1. SnCuNi2 [F-43m, no. 216]: PET-OMat-S (machine-learned potential) min. optical phonon freq. at Γ (imag. as negative) 152.2 cm⁻¹